Calculated properties

Task: estimate the r2SCAN result for Y2NiRh4P3 in P-4m2.
Answer: average Bader charge of Y 1.80 e, average Bader charge of Ni -0.01 e, average Bader charge of Rh -0.54 e and average Bader charge of P -0.48 e

Task: estimate the r2SCAN result for ordered SrCu2Sb1.5As0.5 in P-4m2.
Answer: average Bader charge of Sr 1.42 e, average Bader charge of Cu -0.09 e, average Bader charge of Sb -0.61 e and average Bader charge of As -0.64 e

Task: estimate the r2SCAN result for MnRh6Ga in P4/mmm.
Answer: average Bader charge of Mn 0.91 e, average Bader charge of Rh -0.27 e and average Bader charge of Ga 0.70 e

Task: estimate the r²SCAN+rVV10 result for RbKMnS3 in P-1.
Answer: average Bader charge of Rb 0.82 e, average Bader charge of K 0.83 e, average Bader charge of Mn 1.17 e and average Bader charge of S -0.94 e